Relaxed structures from a DFT study of interstitial He at the C core of the basal 90° Shockley partial in SiC (P63mc)

They can include metastable forms and reference structures, such as a clean host or a free molecule. Learned potentials proposed many of the starting structures, and made any amorphous part.

The defect in the dipole's cell (C448HeSi448), relaxed in r2SCAN:
897
Lattice="19.5527 -20.1928 -1.5565 17.7566 20.1928 1.5522 0 0 12.3107" pbc="T T T"
C 8.89 -5.503 -0.065
C 17.577 -17.965 -0.015
Si 19.368 -17.342 -0.01
C 19.454 -15.449 -0.011
Si 15.938 -14.795 -0.012
Si 21.243 -14.824 -0.012
C 15.97 -12.905 -0.012
C 21.283 -12.921 -0.013
Si 14.206 -12.275 -0.012
Si 19.512 -12.288 -0.012
Si 24.852 -12.308 -0.019
C 14.205 -10.401 -0.013
C 19.521 -10.396 -0.012
C 24.865 -10.397 -0.014
Si 12.429 -9.79 -0.014
Si 17.743 -9.765 -0.011
Si 23.084 -9.755 -0.012
Si 28.433 -9.759 -0.015
C 12.412 -7.916 -0.02
C 17.721 -7.873 -0.011
C 23.076 -7.844 -0.009
C 28.442 -7.83 -0.009
Si 8.883 -7.352 -0.036
Si 14.172 -7.284 -0.013
Si 19.49 -7.241 -0.01
Si 24.858 -7.197 -0.008
Si 30.234 -7.205 -0.017
C 14.132 -5.407 -0.009
C 19.437 -5.351 -0.008
C 24.829 -5.285 -0.003
C 30.26 -5.288 -0.021
Si 10.646 -4.887 -0.02
Si 5.406 -4.813 -0.022
Si 15.877 -4.749 -0.007
Si 21.202 -4.706 -0.009
Si 32.08 -4.689 -0.012
Si 26.619 -4.618 0.031
C 10.659 -3.056 -0.01
C 5.483 -2.927 -0.02
C 15.779 -2.858 0.001
C 21.088 -2.811 -0.011
C 32.162 -2.783 -0.017
Si 13.995 -2.256 0.003
Si 3.778 -2.248 0.007
Si 19.268 -2.198 -0.005
Si 24.642 -2.115 0.012
Si 30.374 -2.107 -0.029
C 13.797 -0.368 0.028
C 19.059 -0.313 -0.002
C 36.006 -0.304 -0.007
C 26.564 -2.683 0.091
C 4.014 -0.353 0.062
Si 5.847 0.228 0.11
Si 12.007 0.227 0.067
He 7.811 0.601 0.219
Si 27.169 0.538 0.371
Si 9.473 0.207 1.221
C 8.07 -3.025 1.357
Si 25.079 0.535 1.404
C 9 2.121 1.423
C 20.228 -17.98 1.533
Si 22.037 -17.363 1.537
C 22.119 -15.466 1.529
C 16.805 -15.432 1.526
Si 18.584 -14.808 1.526
Si 23.919 -14.85 1.523
C 13.326 -12.882 1.528
C 18.623 -12.912 1.526
C 23.953 -12.938 1.522
Si 16.856 -12.281 1.526
Si 22.178 -12.295 1.525
C 11.549 -10.41 1.526
C 16.86 -10.398 1.526
C 22.191 -10.394 1.527
C 27.54 -10.407 1.523
Si 9.773 -9.807 1.523
Si 15.085 -9.777 1.527
Si 20.408 -9.762 1.528
Si 25.76 -9.753 1.525
C 9.765 -7.942 1.51
C 15.064 -7.894 1.525
C 20.392 -7.862 1.529
C 25.762 -7.831 1.53
Si 11.53 -7.325 1.525
Si 16.825 -7.257 1.529
Si 22.167 -7.225 1.529
Si 27.549 -7.187 1.535
C 6.256 -5.456 1.514
C 11.511 -5.464 1.529
C 16.774 -5.372 1.532
C 22.119 -5.33 1.531
C 27.557 -5.267 1.547
Si 8.029 -4.875 1.454
Si 13.245 -4.79 1.529
Si 18.528 -4.726 1.532
Si 23.892 -4.676 1.534
Si 29.384 -4.655 1.532
C 2.883 -2.874 1.541
C 13.175 -2.9 1.542
C 18.415 -2.833 1.534
C 23.776 -2.781 1.536
C 29.454 -2.758 1.533
Si 6.364 -2.366 1.53
Si 11.406 -2.319 1.527
Si 16.614 -2.217 1.542
Si 21.94 -2.175 1.533
Si 33.115 -2.173 1.526
C 21.694 -0.292 1.531
C 33.358 -0.281 1.5
Si 19.896 0.328 1.541
Si 35.158 0.336 1.523
Si 29.925 0.395 1.524
C 19.726 2.221 1.542
Si 5.177 2.798 1.545
Si 10.766 2.774 1.522
Si 16.157 2.822 1.546
Si 21.47 2.865 1.54
Si 31.857 2.894 1.543
C 5.247 4.7 1.537
C 10.698 4.673 1.533
C 16.07 4.713 1.543
C 21.397 4.75 1.545
C 31.92 4.78 1.543
Si 7.054 5.314 1.513
Si 12.476 5.323 1.541
Si 17.84 5.356 1.543
Si 28.426 5.459 1.548
C 7.077 7.234 1.528
C 12.447 7.232 1.541
C 17.799 7.251 1.543
C 23.119 7.283 1.547
C 28.426 7.323 1.542
Si 10.657 7.857 1.539
Si 16.014 7.87 1.543
Si 21.342 7.887 1.544
Si 26.651 7.916 1.548
C 10.658 9.775 1.542
C 16.007 9.765 1.544
C 21.329 9.765 1.542
C 26.644 9.777 1.538
Si 14.23 10.403 1.544
Si 19.558 10.396 1.543
Si 24.868 10.384 1.539
C 14.251 12.309 1.546
C 19.571 12.286 1.544
C 24.866 12.251 1.534
Si 16.04 12.929 1.546
Si 21.346 12.898 1.541
C 16.094 14.823 1.548
C 21.387 14.779 1.542
Si 17.89 15.448 1.548
Si 27.661 -2.092 1.607
C 11.189 -0.43 1.601
C 1.334 -0.318 1.551
C 16.398 -0.331 1.559
Si 3.136 0.302 1.571
Si 14.579 0.285 1.584
C 3.347 2.193 1.551
C 14.386 2.178 1.551
C 30.082 2.289 1.558
C 24.911 2.387 1.552
Si 26.662 2.992 1.602
C 26.665 4.847 1.573
Si 23.147 5.404 1.551
C 18.001 17.345 1.554
Si 16.253 17.994 1.551
C 28.155 -0.239 1.737
C 6.703 -0.54 1.769
C 8.271 -0.517 2.451
Si 8.806 -2.352 2.898
Si 8.883 -7.339 3.044
C 8.878 -5.479 3.017
Si 10.618 -4.831 3.048
Si 24.683 -2.119 3.044
C 24.411 -0.237 3.001
C 30.818 -0.249 3.014
Si 22.555 0.36 3.049
Si 7.951 2.723 2.971
C 7.956 4.647 3.027
C 17.572 -17.964 3.065
Si 19.364 -17.341 3.069
C 19.451 -15.448 3.066
Si 15.949 -14.782 3.066
Si 21.24 -14.822 3.066
C 15.977 -12.897 3.066
C 21.282 -12.92 3.064
Si 14.208 -12.277 3.068
Si 19.511 -12.288 3.066
Si 24.855 -12.311 3.058
C 14.207 -10.404 3.066
C 19.52 -10.396 3.067
C 24.867 -10.398 3.064
Si 12.432 -9.795 3.064
Si 17.742 -9.767 3.067
Si 23.084 -9.756 3.066
Si 28.433 -9.759 3.065
C 12.419 -7.926 3.059
C 17.72 -7.874 3.068
C 23.077 -7.845 3.068
C 28.442 -7.83 3.074
Si 14.174 -7.284 3.063
Si 19.489 -7.242 3.068
Si 24.859 -7.199 3.068
Si 30.234 -7.205 3.076
C 14.135 -5.407 3.064
C 19.436 -5.352 3.071
C 24.832 -5.289 3.069
C 30.262 -5.288 3.084
Si 5.406 -4.823 3.066
Si 15.876 -4.747 3.071
Si 21.2 -4.708 3.07
Si 32.087 -4.697 3.074
Si 26.622 -4.62 3.076
C 5.489 -2.949 3.076
C 10.575 -2.935 3.054
C 15.775 -2.854 3.078
C 21.082 -2.816 3.071
C 32.181 -2.802 3.078
C 26.572 -2.688 3.078
Si 3.781 -2.251 3.08
Si 13.985 -2.248 3.086
Si 19.266 -2.199 3.074
Si 30.411 -2.111 3.07
C 3.964 -0.352 3.109
C 13.712 -0.365 3.143
C 19.049 -0.315 3.073
C 35.996 -0.302 3.075
Si 0.497 0.321 3.094
Si 17.251 0.311 3.087
Si 32.561 0.361 3.051
C 6.07 2.131 3.066
C 11.672 2.122 3.091
C 17.073 2.205 3.083
C 22.355 2.247 3.081
C 32.709 2.255 3.076
C 27.526 2.378 3.148
Si 13.46 2.784 3.092
Si 18.827 2.844 3.08
Si 24.071 2.93 3.101
Si 34.483 2.871 3.076
Si 29.276 2.999 3.093
C 13.381 4.683 3.082
C 18.742 4.731 3.081
C 24.031 4.801 3.101
C 29.3 4.852 3.082
Si 9.762 5.284 3.066
Si 15.16 5.336 3.083
Si 20.502 5.374 3.083
Si 25.783 5.445 3.107
Si 31.07 5.437 3.081
C 9.759 7.212 3.076
C 15.124 7.24 3.082
C 20.464 7.263 3.082
C 25.77 7.312 3.091
Si 7.978 7.866 3.071
Si 13.335 7.863 3.083
Si 18.684 7.878 3.082
Si 23.994 7.904 3.085
Si 29.31 7.919 3.082
C 13.332 9.769 3.084
C 18.672 9.765 3.082
C 23.984 9.77 3.079
Si 11.553 10.42 3.082
Si 16.898 10.399 3.083
Si 22.211 10.39 3.08
C 11.568 12.344 3.085
C 16.918 12.297 3.084
C 22.217 12.27 3.079
Si 18.699 12.917 3.084
Si 23.99 12.869 3.073
Si 13.366 12.951 3.084
C 18.751 14.806 3.086
C 13.411 14.852 3.085
Si 20.536 15.424 3.084
Si 15.221 15.467 3.087
C 15.326 17.365 3.088
Si 18.906 17.978 3.094
Si 5.758 0.238 3.151
Si 11.84 0.221 3.195
Si 27.875 0.565 3.443
Si 8.338 0.215 4.286
C 8.057 -3.004 4.491
Si 29.968 0.541 4.472
C 8.798 2.083 4.505
C 20.228 -17.978 4.606
Si 22.036 -17.359 4.609
C 22.118 -15.464 4.603
C 16.803 -15.434 4.605
Si 18.583 -14.809 4.606
Si 23.919 -14.849 4.596
C 13.323 -12.889 4.606
C 18.622 -12.913 4.605
C 23.953 -12.938 4.597
Si 16.856 -12.281 4.606
Si 22.178 -12.295 4.602
C 11.55 -10.41 4.603
C 16.86 -10.397 4.606
C 22.191 -10.394 4.604
C 27.539 -10.409 4.6
Si 9.773 -9.808 4.598
Si 15.085 -9.775 4.605
Si 20.409 -9.761 4.605
Si 25.761 -9.753 4.603
C 9.766 -7.944 4.583
C 15.063 -7.891 4.604
C 20.393 -7.86 4.607
C 25.761 -7.829 4.608
Si 11.529 -7.322 4.588
Si 16.825 -7.256 4.606
Si 22.17 -7.223 4.607
Si 27.544 -7.178 4.613
C 6.257 -5.464 4.597
C 11.508 -5.457 4.581
C 16.773 -5.371 4.609
C 22.126 -5.325 4.608
C 27.534 -5.243 4.625
Si 8.02 -4.867 4.553
Si 13.249 -4.798 4.603
Si 18.528 -4.726 4.61
Si 23.904 -4.668 4.607
Si 29.338 -4.604 4.609
C 2.887 -2.867 4.62
C 13.184 -2.918 4.612
C 18.414 -2.834 4.613
C 23.81 -2.766 4.599
C 29.336 -2.63 4.605
Si 11.417 -2.364 4.625
Si 6.374 -2.3 4.607
Si 16.615 -2.217 4.618
Si 21.951 -2.173 4.603
Si 33.126 -2.174 4.608
C 1.355 -0.318 4.64
C 16.411 -0.331 4.626
C 21.695 -0.293 4.58
C 33.358 -0.282 4.606
Si 14.603 0.288 4.644
Si 19.894 0.328 4.602
Si 35.156 0.337 4.617
Si 25.119 0.387 4.6
C 3.366 2.188 4.633
C 14.403 2.181 4.626
C 19.722 2.22 4.617
C 24.958 2.285 4.633
C 30.14 2.391 4.621
Si 10.686 2.685 4.601
Si 5.203 2.782 4.626
Si 16.165 2.825 4.623
Si 21.463 2.865 4.618
Si 31.89 2.937 4.617
C 10.657 4.621 4.611
C 5.256 4.688 4.616
C 16.074 4.715 4.621
C 21.394 4.751 4.621
C 26.663 4.834 4.649
C 31.94 4.809 4.618
Si 7.064 5.296 4.589
Si 12.454 5.297 4.617
Si 17.842 5.357 4.621
Si 23.141 5.417 4.627
Si 28.426 5.448 4.631
C 7.08 7.224 4.605
C 12.437 7.217 4.618
C 17.8 7.252 4.621
C 23.115 7.291 4.624
C 28.426 7.316 4.623
Si 10.653 7.856 4.616
Si 16.015 7.871 4.621
Si 21.34 7.89 4.622
Si 26.652 7.915 4.626
C 10.658 9.774 4.619
C 16.007 9.766 4.621
C 21.327 9.767 4.62
C 26.644 9.775 4.615
Si 14.23 10.405 4.621
Si 19.557 10.396 4.621
Si 24.869 10.385 4.617
C 14.251 12.312 4.623
C 19.57 12.285 4.622
C 24.867 12.255 4.611
Si 16.04 12.93 4.623
Si 21.345 12.896 4.62
C 16.094 14.825 4.625
C 21.386 14.776 4.621
Si 17.89 15.45 4.626
C 18 17.348 4.632
Si 16.25 17.994 4.629
Si 27.38 -2.064 4.673
C 6.593 -0.403 4.69
Si 3.174 0.297 4.666
Si 26.668 2.974 4.675
C 11.03 -0.534 4.835
C 26.894 -0.232 4.799
C 9.485 -0.553 5.506
Si 8.974 -2.385 5.966
C 17.577 -17.965 6.14
Si 19.367 -17.342 6.144
C 19.454 -15.449 6.144
Si 15.938 -14.795 6.144
Si 21.242 -14.823 6.143
C 15.97 -12.905 6.144
C 21.283 -12.921 6.142
Si 14.206 -12.275 6.143
Si 19.512 -12.288 6.143
Si 24.853 -12.309 6.136
C 14.205 -10.401 6.142
C 19.521 -10.396 6.144
C 24.865 -10.398 6.141
Si 12.429 -9.79 6.141
Si 17.743 -9.765 6.144
Si 23.084 -9.755 6.143
Si 28.433 -9.76 6.14
C 12.412 -7.916 6.136
C 17.721 -7.873 6.145
C 23.076 -7.844 6.146
C 28.442 -7.831 6.147
Si 8.883 -7.353 6.119
Si 14.172 -7.283 6.143
Si 19.49 -7.241 6.146
Si 24.858 -7.198 6.147
Si 30.234 -7.205 6.138
C 8.889 -5.503 6.09
C 14.131 -5.406 6.146
C 19.438 -5.351 6.148
C 30.26 -5.288 6.134
Si 10.645 -4.887 6.135
Si 5.408 -4.814 6.133
Si 15.876 -4.748 6.149
Si 21.202 -4.706 6.147
Si 32.08 -4.689 6.143
C 10.653 -3.055 6.145
C 5.489 -2.927 6.135
C 21.088 -2.811 6.144
C 32.161 -2.783 6.138
Si 30.374 -2.107 6.126
C 24.234 -0.261 6.104
C 36.007 -0.304 6.149
C 30.64 -0.216 6.079
Si 22.491 0.351 6.13
Si 32.494 0.371 6.124
C 11.691 2.121 6.144
Si 7.953 2.722 6.092
C 7.958 4.645 6.127
Si 9.76 5.283 6.146
Si 7.978 7.864 6.147
C 24.829 -5.286 6.152
Si 26.619 -4.618 6.186
C 15.776 -2.857 6.156
C 26.564 -2.683 6.247
Si 13.991 -2.254 6.158
Si 3.788 -2.24 6.164
Si 19.268 -2.198 6.15
Si 24.642 -2.115 6.167
C 13.789 -0.366 6.183
C 4.052 -0.347 6.224
C 19.059 -0.312 6.153
Si 11.995 0.228 6.227
Si 0.495 0.322 6.166
Si 17.246 0.311 6.167
C 6.098 2.14 6.184
C 17.071 2.204 6.164
C 22.346 2.246 6.152
C 32.697 2.257 6.155
C 27.514 2.354 6.227
Si 13.468 2.795 6.155
Si 18.827 2.841 6.16
Si 24.066 2.934 6.155
Si 29.267 2.947 6.175
Si 34.479 2.868 6.157
C 13.383 4.688 6.157
C 18.742 4.729 6.16
C 24.028 4.803 6.159
C 29.293 4.82 6.168
Si 15.162 5.339 6.158
Si 20.502 5.373 6.161
Si 25.783 5.443 6.181
Si 31.063 5.425 6.159
C 9.759 7.211 6.153
C 15.124 7.24 6.159
C 20.464 7.262 6.161
C 25.77 7.31 6.167
Si 13.335 7.86 6.157
Si 18.684 7.878 6.16
Si 23.994 7.903 6.163
Si 29.31 7.92 6.159
C 13.334 9.765 6.158
C 18.672 9.765 6.16
C 23.984 9.77 6.157
Si 11.555 10.415 6.159
Si 16.898 10.399 6.16
Si 22.211 10.39 6.158
C 11.574 12.332 6.163
C 16.918 12.297 6.162
C 22.217 12.269 6.157
Si 13.369 12.949 6.164
Si 18.699 12.918 6.161
Si 23.991 12.864 6.152
C 13.416 14.848 6.167
C 18.752 14.808 6.163
Si 20.537 15.428 6.162
Si 15.223 15.466 6.166
C 15.332 17.364 6.169
Si 18.91 17.979 6.174
Si 5.931 0.243 6.277
Si 27.169 0.538 6.526
Si 9.408 0.205 7.351
C 8.071 -3.028 7.514
Si 8.029 -4.877 7.61
Si 25.079 0.535 7.559
C 8.968 2.095 7.57
C 20.228 -17.98 7.686
Si 22.036 -17.362 7.689
C 22.118 -15.465 7.683
C 16.805 -15.432 7.682
Si 18.584 -14.808 7.682
Si 23.919 -14.85 7.676
C 13.326 -12.882 7.683
C 18.623 -12.912 7.682
C 23.953 -12.938 7.676
Si 16.856 -12.281 7.681
Si 22.178 -12.295 7.68
C 11.549 -10.41 7.681
C 16.86 -10.398 7.682
C 22.191 -10.394 7.682
C 27.54 -10.407 7.678
Si 9.773 -9.807 7.678
Si 15.085 -9.776 7.682
Si 20.408 -9.762 7.683
Si 25.76 -9.754 7.68
C 9.765 -7.942 7.666
C 15.064 -7.894 7.68
C 20.392 -7.862 7.685
C 25.762 -7.831 7.685
Si 11.53 -7.325 7.68
Si 16.825 -7.257 7.684
Si 22.168 -7.225 7.685
Si 27.549 -7.187 7.69
C 6.256 -5.457 7.67
C 11.51 -5.464 7.683
C 16.774 -5.371 7.686
C 22.119 -5.331 7.687
C 27.556 -5.267 7.702
Si 13.243 -4.787 7.684
Si 18.528 -4.726 7.687
Si 23.892 -4.676 7.689
Si 29.384 -4.655 7.688
C 2.886 -2.872 7.694
C 13.169 -2.896 7.696
C 18.415 -2.833 7.689
C 23.776 -2.781 7.691
C 29.454 -2.758 7.688
Si 6.37 -2.36 7.679
Si 11.397 -2.312 7.68
Si 16.613 -2.217 7.696
Si 21.94 -2.175 7.688
Si 33.115 -2.173 7.681
C 11.157 -0.422 7.747
C 1.34 -0.318 7.704
C 16.396 -0.331 7.713
C 21.694 -0.292 7.686
C 33.357 -0.281 7.655
Si 3.148 0.302 7.719
Si 14.575 0.285 7.738
Si 19.896 0.328 7.696
Si 35.157 0.337 7.678
Si 29.925 0.395 7.679
C 3.351 2.194 7.705
C 14.384 2.178 7.707
C 19.727 2.221 7.698
C 30.082 2.289 7.713
C 24.911 2.387 7.707
Si 5.18 2.796 7.699
Si 10.754 2.757 7.673
Si 16.156 2.822 7.702
Si 21.47 2.865 7.696
Si 31.857 2.894 7.699
C 5.248 4.698 7.691
C 10.688 4.66 7.688
C 16.069 4.712 7.698
C 21.397 4.75 7.701
C 26.665 4.847 7.729
C 31.92 4.78 7.698
Si 7.056 5.308 7.664
Si 12.47 5.316 7.696
Si 17.839 5.355 7.698
Si 23.147 5.404 7.706
Si 28.426 5.458 7.703
C 7.077 7.231 7.683
C 12.444 7.227 7.697
C 17.799 7.251 7.699
C 23.119 7.283 7.702
C 28.426 7.323 7.697
Si 10.655 7.854 7.694
Si 16.013 7.87 7.699
Si 21.342 7.887 7.7
Si 26.651 7.916 7.703
C 10.658 9.773 7.697
C 16.007 9.765 7.699
C 21.329 9.765 7.697
C 26.644 9.777 7.693
Si 14.229 10.402 7.699
Si 19.558 10.396 7.698
Si 24.868 10.383 7.695
C 14.251 12.309 7.702
C 19.571 12.286 7.699
C 24.866 12.25 7.69
Si 16.04 12.929 7.701
Si 21.347 12.898 7.697
C 16.094 14.823 7.704
C 21.388 14.779 7.697
Si 17.89 15.449 7.704
C 18.002 17.345 7.709
Si 16.254 17.994 7.706
Si 27.661 -2.092 7.763
Si 26.662 2.992 7.757
C 6.741 -0.524 7.91
C 28.155 -0.239 7.893
C 8.276 -0.53 8.616
Si 8.809 -2.361 9.057
Si 7.938 2.719 9.13
C 17.572 -17.964 9.22
Si 19.364 -17.341 9.223
C 19.451 -15.448 9.222
Si 15.949 -14.782 9.222
Si 21.24 -14.822 9.221
C 15.977 -12.897 9.222
C 21.282 -12.92 9.22
Si 14.208 -12.277 9.223
Si 19.511 -12.288 9.221
Si 24.854 -12.31 9.213
C 14.207 -10.404 9.221
C 19.52 -10.396 9.222
C 24.867 -10.398 9.219
Si 12.432 -9.795 9.219
Si 17.742 -9.767 9.222
Si 23.084 -9.756 9.221
Si 28.433 -9.759 9.22
C 12.419 -7.926 9.214
C 17.72 -7.874 9.223
C 23.077 -7.845 9.223
C 28.442 -7.83 9.229
Si 8.883 -7.339 9.2
Si 14.174 -7.284 9.218
Si 19.489 -7.242 9.224
Si 24.859 -7.199 9.224
Si 30.234 -7.205 9.231
C 8.878 -5.478 9.174
C 14.135 -5.408 9.218
C 19.436 -5.352 9.226
C 24.832 -5.289 9.225
C 30.262 -5.288 9.239
Si 5.408 -4.819 9.219
Si 10.619 -4.832 9.204
Si 15.876 -4.747 9.225
Si 21.2 -4.708 9.225
Si 32.087 -4.697 9.229
Si 26.622 -4.62 9.231
C 5.493 -2.943 9.226
C 10.577 -2.937 9.211
C 15.774 -2.854 9.232
C 21.081 -2.816 9.226
C 32.181 -2.802 9.233
C 26.572 -2.688 9.234
Si 3.781 -2.25 9.233
Si 13.984 -2.249 9.24
Si 19.265 -2.199 9.229
Si 24.683 -2.119 9.2
Si 30.411 -2.111 9.225
C 19.049 -0.315 9.228
C 35.995 -0.302 9.228
C 24.411 -0.237 9.156
C 30.818 -0.249 9.17
Si 0.496 0.321 9.244
Si 17.25 0.311 9.241
Si 22.555 0.36 9.205
Si 32.561 0.361 9.207
C 6.064 2.13 9.223
C 11.664 2.118 9.244
C 17.073 2.204 9.238
C 22.355 2.247 9.237
C 32.709 2.255 9.231
Si 13.455 2.782 9.246
Si 18.827 2.844 9.235
Si 34.483 2.871 9.231
Si 29.276 2.999 9.248
C 7.954 4.643 9.183
C 13.378 4.681 9.237
C 18.742 4.73 9.236
C 29.3 4.852 9.238
Si 9.759 5.279 9.222
Si 15.158 5.335 9.238
Si 20.501 5.374 9.238
Si 31.07 5.437 9.237
C 9.758 7.209 9.231
C 15.123 7.239 9.238
C 20.464 7.263 9.238
C 25.77 7.312 9.246
Si 7.978 7.865 9.225
Si 13.334 7.861 9.237
Si 18.684 7.878 9.237
Si 23.994 7.904 9.241
Si 29.31 7.919 9.237
C 13.332 9.767 9.238
C 18.672 9.765 9.237
C 23.984 9.77 9.235
Si 11.553 10.42 9.237
Si 16.899 10.399 9.238
Si 22.211 10.39 9.236
C 11.568 12.344 9.24
C 16.918 12.297 9.239
C 22.217 12.27 9.235
Si 18.699 12.917 9.239
Si 23.99 12.868 9.228
Si 13.366 12.951 9.239
C 18.752 14.807 9.241
C 13.41 14.851 9.24
Si 20.537 15.426 9.238
Si 15.22 15.467 9.242
C 15.326 17.365 9.243
Si 18.908 17.978 9.248
C 3.965 -0.352 9.262
C 13.706 -0.366 9.294
Si 5.76 0.237 9.299
Si 11.829 0.217 9.342
C 27.526 2.378 9.304
Si 24.071 2.93 9.257
C 24.031 4.801 9.256
Si 25.783 5.445 9.262
Si 27.875 0.565 9.598
Si 8.349 0.202 10.423
Si 29.968 0.541 10.628
C 9.766 -7.944 10.738
Si 11.529 -7.323 10.744
C 11.509 -5.458 10.736
Si 8.021 -4.865 10.711
C 8.057 -3.002 10.65
C 21.695 -0.293 10.735
C 8.79 2.082 10.664
Si 7.061 5.3 10.742
C 20.227 -17.979 10.761
Si 22.033 -17.36 10.765
C 22.118 -15.464 10.758
C 16.804 -15.434 10.761
Si 18.583 -14.81 10.762
Si 23.918 -14.848 10.753
C 13.323 -12.889 10.762
C 18.623 -12.913 10.761
C 23.953 -12.937 10.752
Si 16.857 -12.281 10.761
Si 22.178 -12.295 10.758
C 11.55 -10.41 10.758
C 16.86 -10.398 10.762
C 22.191 -10.394 10.76
C 27.539 -10.408 10.755
Si 9.773 -9.808 10.753
Si 15.085 -9.775 10.76
Si 20.409 -9.761 10.761
Si 25.76 -9.752 10.758
C 15.063 -7.891 10.759
C 20.393 -7.86 10.762
C 25.761 -7.829 10.763
Si 16.825 -7.256 10.761
Si 22.17 -7.222 10.762
Si 27.544 -7.178 10.768
C 6.257 -5.461 10.752
C 16.773 -5.372 10.764
C 22.126 -5.325 10.764
C 27.534 -5.243 10.781
Si 13.252 -4.801 10.758
Si 18.528 -4.726 10.765
Si 23.904 -4.668 10.762
Si 29.338 -4.604 10.764
C 2.885 -2.869 10.772
C 13.19 -2.922 10.767
C 18.414 -2.834 10.768
C 23.81 -2.766 10.754
C 29.336 -2.63 10.76
Si 11.425 -2.369 10.779
Si 6.371 -2.3 10.761
Si 16.615 -2.218 10.772
Si 21.951 -2.173 10.758
Si 33.126 -2.174 10.764
Si 27.38 -2.064 10.829
C 6.581 -0.406 10.839
C 1.347 -0.318 10.791
C 16.41 -0.332 10.779
C 33.358 -0.282 10.761
Si 3.16 0.298 10.811
Si 14.602 0.286 10.795
Si 19.894 0.328 10.757
Si 35.156 0.337 10.771
Si 25.119 0.387 10.755
C 3.36 2.188 10.787
C 14.401 2.18 10.779
C 19.721 2.22 10.772
C 24.958 2.285 10.788
C 30.14 2.391 10.776
Si 10.684 2.683 10.758
Si 5.196 2.784 10.783
Si 16.164 2.825 10.777
Si 21.463 2.865 10.773
Si 31.89 2.937 10.772
Si 26.668 2.974 10.831
C 10.656 4.62 10.768
C 5.254 4.69 10.77
C 16.074 4.714 10.775
C 21.394 4.751 10.776
C 26.663 4.834 10.804
C 31.94 4.809 10.774
Si 12.454 5.296 10.773
Si 17.842 5.357 10.776
Si 23.141 5.417 10.782
Si 28.426 5.448 10.786
C 7.08 7.226 10.76
C 12.436 7.216 10.774
C 17.8 7.252 10.776
C 23.115 7.291 10.779
C 28.426 7.316 10.778
Si 10.653 7.857 10.77
Si 16.015 7.871 10.775
Si 21.34 7.89 10.777
Si 26.652 7.915 10.781
C 10.658 9.774 10.774
C 16.007 9.765 10.776
C 21.327 9.767 10.775
C 26.644 9.775 10.771
Si 14.23 10.405 10.776
Si 19.557 10.396 10.776
Si 24.869 10.385 10.772
C 14.251 12.312 10.778
C 19.57 12.286 10.777
C 24.867 12.255 10.767
Si 16.04 12.93 10.778
Si 21.346 12.897 10.774
C 16.094 14.825 10.78
C 21.387 14.777 10.775
Si 17.89 15.45 10.78
C 18 17.348 10.785
Si 16.25 17.994 10.783
C 11.047 -0.542 10.986
C 26.894 -0.232 10.954
C 9.526 -0.546 11.651
Si 8.983 -2.378 12.121
C 30.64 -0.216 12.234
C 24.234 -0.261 12.259
Si 0.493 0.322 12.321
Si 17.245 0.311 12.322
Si 22.49 0.351 12.285
Si 32.494 0.371 12.279
C 6.08 2.143 12.34
C 11.694 2.121 12.3
C 17.07 2.204 12.318
C 22.346 2.246 12.307
C 32.697 2.257 12.31
Si 7.955 2.758 12.251
Si 13.47 2.795 12.309
Si 18.827 2.841 12.315
Si 24.066 2.934 12.31
Si 29.268 2.947 12.331
Si 34.479 2.868 12.313
C 7.959 4.662 12.283
C 13.385 4.689 12.312
C 18.742 4.729 12.315
C 24.028 4.803 12.314
C 29.293 4.82 12.324
Si 9.765 5.29 12.302
Si 15.163 5.339 12.312
Si 20.502 5.373 12.316
Si 25.783 5.443 12.336
Si 31.063 5.425 12.315
C 9.76 7.215 12.308
C 15.125 7.241 12.314
C 20.464 7.262 12.316
C 25.77 7.31 12.322
Si 7.978 7.866 12.302
Si 13.336 7.862 12.311
Si 18.684 7.878 12.315
Si 23.994 7.903 12.318
Si 29.31 7.92 12.315
C 13.334 9.767 12.313
C 18.672 9.765 12.315
C 23.984 9.77 12.312
Si 11.556 10.416 12.314
Si 16.898 10.399 12.315
Si 22.211 10.39 12.313
C 11.574 12.333 12.318
C 16.917 12.297 12.317
C 22.217 12.27 12.312
Si 13.369 12.949 12.319
Si 18.699 12.917 12.316
Si 23.991 12.866 12.307
C 13.416 14.848 12.322
C 18.751 14.807 12.318
Si 20.536 15.427 12.316
Si 15.223 15.466 12.32
C 15.332 17.364 12.323
Si 18.907 17.978 12.327
C 27.514 2.354 12.382
